1. barium- and tungsten-codoped HfO2, space group Pbcn (No. 60), cation-site fractions 6.25% Ba and 6.25% W, zero external stress, random alloy modelled by one Hf28Ba2W2O64 SQS: DFT-LDA (remark: not checked against measurements) energy relative to the polar orthorhombic Pca2_1 phase 42.8 meV per formula unit
2. P21/c monoclinic phase of Hf0.5Zr0.5O2 with Ga dopants on 9.38% of cation sites and V co-dopants on 9.38%, zero external stress, random alloy modelled by one Hf13Zr13Ga3V3O64 SQS: r²SCAN+rVV10 (remark: not checked against measurements) energy relative to the polar orthorhombic Pca2_1 phase -33.6 meV per formula unit